Within transition-state theory on ωB97M-V//r²SCAN+rVV10, the reaction O-H* + GaCl3 → O-GaCl2* + HCl at a full inhibitor layer of (dimethylamino)trimethylsilane (bound by SiMe3(NMe2) + H* → SiC3H9* + C2H7N; 2.8 per nm²), less one molecule per cell, on amorphous SiO₂ with 4.1 OH/nm² (in-plane cell area 1.45 nm², pressure of the gas 10 Pa) (remark: not checked against measurements; one patch of a glass that a learned potential made; the slab has a lower form; with estimated vibrations) is found to have a base-10 logarithm of the per-site net rate in s⁻¹ at 150 °C, assuming no competing reactions of 1.9, a base-10 logarithm of the per-site net rate in s⁻¹ at 250 °C, assuming no competing reactions of 1.6 and a base-10 logarithm of the per-site net rate in s⁻¹ at 350 °C, assuming no competing reactions of 1.2. Within HSE06-D3(BJ)//r²SCAN+rVV10, the reaction O-H* + HfCl4 → O-HfCl3* + HCl at a full inhibitor layer of 1,2-ethanedithiol (bound by ethanedithiol + OH* → C2H5S2* + H2O; 3.3 per nm²), less one molecule per cell, on amorphous HfO₂ with 6.7 OH/nm² (supercell area of 1.19 nm²) (remark: not checked against measurements; an unconfirmed saddle; one patch of a glass that a learned potential made) is found to have an ETS − E(separated reactants) of -0.54 eV, an activation barrier from the adsorbed state of 1.01 eV and a ΔETS, inhibited minus uninhibited surface, each at its best site of 1.23 eV. Within optB88-vdW//r²SCAN+rVV10, the reaction [C7H6O]* + Ru(tmm)(CO)3 → [C7H6O]Ru(tmm)(CO)2* + CO (Ru(tmm)(CO)3 = tricarbonyl(trimethylenemethane)ruthenium) at a full inhibitor layer of benzaldehyde (bound by benzaldehyde → benzaldehyde*; 2.2 per nm²), less one molecule per cell, on clean (100) surface of TiN (supercell area of 1.78 nm²) (remark: not checked against measurements) is found to have a ΔE, separated reactants → adsorbed products of 0.15 eV. Within transition-state theory on r²SCAN+rVV10, MoF6 adsorbed on a full inhibitor layer of butanal (bound by butanal → C4H7O* + ½ H2; 4.0 per nm²) on clean (110) facet of W (supercell area of 1.48 nm²) (remark: not checked against measurements; the adsorbed precursor is ionized, so this holds only at about one per cell; with estimated vibrations) is found to have an activation energy of non-dissociative desorption at 400 °C (Arrhenius) of 1.02 eV, a log₁₀ of the Arrhenius prefactor for desorption of the intact molecule, in s⁻¹, at 400 °C of 15.3, a log10(k_des/s⁻¹) for molecular desorption at 250 °C of 5.4, a log10(k_des/s⁻¹) for molecular desorption at 400 °C of 7.7 and a log10(k_des/s⁻¹) for molecular desorption at 550 °C of 9.0. Within HSE06-D3(BJ)//r²SCAN+rVV10, the reaction Ru(tmm)(CO)3 → Ru(tmm)(CO)2* + CO (Ru(tmm)(CO)3 = tricarbonyl(trimethylenemethane)ruthenium) at a full inhibitor layer of butylphosphonic acid (bound by BuPO3H2 + OH* → PC4H10O3* + H2O; 3.4 per nm²), less one molecule per cell, on OH-terminated a-MoO₃ (4.1 OH/nm²) as a model for molybdenum native oxide (supercell area of 1.46 nm²) (remark: not checked against measurements; one patch of a glass that a learned potential made; the reference layer relaxed to a lower form) is found to have a ΔE, separated reactants → adsorbed products of 1.57 eV. The reaction [C6H6N]* + HfCp2Me2 → Me* + [C6H6N]Hf(C5H5)2Me* (HfCp2Me2 = bis(cyclopentadienyl)dimethylhafnium) at a full inhibitor layer of aniline (bound by aniline → C6H6N* + ½ H2; 1.9 per nm²) on bare Ru(0001) (1.57 nm² cell, gas at 10 Pa) was studied in transition-state theory on rev-vdW-DF2//r²SCAN+rVV10 (remark: not checked against measurements; from a constrained structure, not a true saddle; with estimated vibrations), where its log10 of the rate constant from the adsorbed state in s⁻¹ at 250 °C equals 10.4. Within r²SCAN+rVV10, tetraisopropoxohafnium adsorbed on a full inhibitor layer of acetic acid (bound by AcOH → C2H3O2* + ½ H2; 6.7 per nm²) on clean (111) facet of Cu (supercell area of 1.48 nm²) (remark: not checked against measurements) is found to have an E_ads of the molecule (negative = bound) of -0.82 eV. Within transition-state theory on HSE06-D3(BJ)//r²SCAN+rVV10, the reaction [C2H3O2]* + MoO2(acac)2 → acac* + [C2H3O2]MoO2(acac)* (MoO2(acac)2 = bis(acetylacetonato)dioxomolybdenum) at a full inhibitor layer of acetic acid (bound by AcOH + OH* → C2H3O2* + H2O; 5.4 per nm²) on amorphous Al₂O₃ with 7.2 OH/nm² (in-plane cell area 1.11 nm², pressure of the gas 10 Pa) (remark: not checked against measurements; a higher saddle may lie on the way; crowded by its periodic images; from a constrained structure, not a true saddle; one patch of a glass that a learned potential made; the reference layer relaxed to a lower form; the slab has a lower form; with estimated vibrations) is found to have a log10 of the rate constant from the adsorbed state in s⁻¹ at 250 °C of -21.9. The reaction Ru(acac)2(CO)2 → Ru(acac)2(CO)* + CO (Ru(acac)2(CO)2 = bis(acetylacetonato)dicarbonylruthenium) on a-Si₃N₄ surface bearing 4.3 NH₂ groups and 4.3 NH groups per nm² (in-plane cell area 2.33 nm², pressure of the gas 10 Pa) was studied in transition-state theory on r²SCAN+rVV10 (remark: this method missed its lab check on sticking probabilities; its edge-sharing tetrahedra may be unusually reactive; one patch of a glass that a learned potential made; the saddle may be that of another motion; the slab has a lower form; with estimated vibrations), where its base-10 logarithm of the per-site net rate in s⁻¹ at 150 °C, assuming no competing reactions equals -17.3, its base-10 logarithm of the per-site net rate in s⁻¹ at 250 °C, assuming no competing reactions equals -14.9, its base-10 logarithm of the per-site net rate in s⁻¹ at 350 °C, assuming no competing reactions equals -13.3 and its base-10 logarithm of the per-site net rate in s⁻¹ at 450 °C, assuming no competing reactions equals -12.0. Within transition-state theory on r²SCAN+rVV10, Si3H8 adsorbed on bare Ge(100), with buckled dimers (p(2×2)) (1.28 nm² cell) is found to have an activation energy of non-dissociative desorption at 250 °C (Arrhenius) of 0.72 eV, a log₁₀ of the Arrhenius prefactor for desorption of the intact molecule, in s⁻¹, at 250 °C of 18.3, a log10(k_des/s⁻¹) for molecular desorption at 150 °C of 9.7, a log10(k_des/s⁻¹) for molecular desorption at 250 °C of 11.4 and a log10(k_des/s⁻¹) for molecular desorption at 350 °C of 12.5.